Cu1 La3 O6 (space group #10) / r2SCAN+U+rVV10 / modulus of elasticity in shear: 57 GPa / elastic modulus: 149 GPa